formula  space group  theory  result  measured
NiAs-type TiSe  P63/mmc  GGA-PBE  density 6.11 g/cm³; energy above competing phases 49 meV/atom; cohesive energy 5.05 eV/atom; states at Fermi level 0.70 per eV per atom  -
Mn2MgPbO6  R-3  r2SCAN+rVV10  density 5.99 g/cm³; energy above competing phases 9 meV/atom; cohesive energy 5.04 eV/atom  -
Ni2La3B2N3  I4/mmm  r²SCAN  density 7.06 g/cm³; energy above competing phases 11 meV/atom; cohesive energy 5.93 eV/atom; states at Fermi level 0.35 per eV per atom  density = 6.942 g/cm³ (tetragonal, calculated from X-ray cell)
AlCo3FeSi  Immm  r²SCAN  density 7.22 g/cm³; energy above competing phases -3 meV/atom; cohesive energy 4.98 eV/atom; states at Fermi level 0.18 per eV per atom  -
Sn2GaEu2Li  P3m1  r2SCAN+rVV10  density 6.71 g/cm³; energy above competing phases 32 meV/atom; cohesive energy 3.39 eV/atom; states at Fermi level 0.30 per eV per atom  -
CaPt2In  Cmc21  r²SCAN  density 11.13 g/cm³; energy above competing phases 109 meV/atom; cohesive energy 4.75 eV/atom; states at Fermi level 0.35 per eV per atom  -
PbCaRb2O4  C2/m  r²SCAN  density 5.96 g/cm³; energy above competing phases 8 meV/atom; cohesive energy 4.03 eV/atom  -
calcium nitride hydride  Fd-3m  GGA-PBE  density 2.45 g/cm³; energy above competing phases -39 meV/atom; cohesive energy 3.63 eV/atom  -